First-principles data

Crystal & Symmetry & Case & Theory & Result \\
\hline
La3TiSb5 & P63/mcm & -3% uniaxial strain along [11-20] & PET-OMAD-S (machine-learned potential) & energy relative to the unstrained cell 4.855 meV/atom; uniaxial stress, positive in tension -2.090 GPa \\
SnBiSe3 (tin bismuth selenide) & R-3 & (0001)-plane biaxial strain: +1.6% & r²SCAN+D3(BJ) & energy relative to the unstrained cell 3.759 meV/atom; mean in-plane stress, positive in tension 1.287 GPa \\
GaAl3As2P2 & Pm & -1.5% uniaxial strain along [010] & DFT (r2SCAN) & energy relative to the unstrained cell 1.992 meV/atom; uniaxial stress, positive in tension -1.988 GPa \\
SnTe (tin telluride) & Pnma & -0.5% axial strain in the [010] direction & r²SCAN+rVV10 & energy relative to the unstrained cell 0.087 meV/atom; uniaxial stress, positive in tension -0.177 GPa \\
CuInSi2O6 & R3 & (0001)-plane biaxial strain: +1% & DFT (r2SCAN) & energy relative to the unstrained cell 2.694 meV/atom; mean in-plane stress, positive in tension 4.699 GPa \\
Co3Pt4Cu5 intermetallic & P3m1 & +1.5% axial strain in the [11-20] direction & PET-OMat-S (machine-learned potential) & energy relative to the unstrained cell 1.964 meV/atom; uniaxial stress, positive in tension 3.090 GPa \\
Hg4SSeTe2 & I-4 & (100)-plane biaxial strain: +1.6% & N12 & energy relative to the unstrained cell 1.807 meV/atom; mean in-plane stress, positive in tension 0.604 GPa \\
Cu2ZnGeS4 (copper zinc germanium sulfide) & Ama2 & (001) in-plane biaxial strain of -3%, no out-of-plane cell relaxation & PET-MAD-S 1.6 (machine-learned potential) & energy relative to the unstrained cell 18.55 meV/atom; mean in-plane stress, positive in tension -5.740 GPa \\